When Ni$_2$ZnGe (P4/mmm) is calculated with PBEsol, the atomic volume is 11.8 Å³ per atom.
When HgTeS2 (C2/m) is calculated with MACE-MPA-0+D3(BJ) (machine-learned potential) (remark: doubtful: it relaxed to a cell whose proportions differ from the given one's by over 8%), the atomic volume is 24.8 Å³ per atom.
We ran PBEsol+D3(BJ) on BeCdSn$_2$As$_4$ (I-4) (remark: doubtful: the gap is so narrow that the bands may be crossed or inverted) and found that its calculated band gap E$_g$ is 0.05 eV.
When Li$_4$AgAu$_3$S$_4$ (C2/m) is calculated with EV93, the conduction-band effective mass is 0.58 mₑ.
When LaGa$_6$AlN$_8$ (P-42m) is calculated with PET-OMAD-S (machine-learned potential), the G$_H$ is 55.24 GPa, the Young's modulus (Voigt–Reuss–Hill average) is 148.5 GPa, the elastic stiffness coefficient c$_{11}$ is 222.9 GPa, the elastic stiffness coefficient c$_{12}$ is 126.0 GPa, the elastic stiffness coefficient c$_{13}$ is 131.2 GPa and the elastic stiffness coefficient c$_{33}$ is 204.3 GPa.
We ran CHGNet 0.3.0 (machine-learned potential) on Ba$_2$RuZnO$_6$ (Fm-3m) (-1% uniaxial strain along [111]) (remark: not the ground state) and found that its energy difference ΔE with respect to the unstrained lattice is 0.513 meV atom⁻¹ and its uniaxial stress (tension positive) is -1.286 GPa.
When InAl$_3$P$_2$As$_2$ (R3m) (-1% biaxial strain in the (0001) plane) is calculated with r²SCAN+D3(BJ)-ATM, the mean clamped-ion dielectric constant is 8.250, the orientationally averaged refractive index in the long-wavelength limit is 2.872 and the linear birefringence (e-ray index minus o-ray index) is 0.049.
We ran HSE06 on Ti$_5$W (Cmmm) and found that its enthalpy of formation is 0.07 eV atom⁻¹.
We ran PBEsol on InAsO4 (Cmcm) and found that its conduction-band effective mass is 0.28 mₑ.
We ran MS-PBEl on KIn$_2$F$_7$ (Cmmm) (remark: doubtful) and found that its m$_h$* (harmonic average over directions) is 4.437 mₑ.
We ran HSE06 on BeZnS$_2$ (P-4m2) and found that its calculated band gap E$_g$ is 4.13 eV.
We ran LDA on BaSiTe$_3$ (P-1) and found that its enthalpy of formation is -0.70 eV atom⁻¹.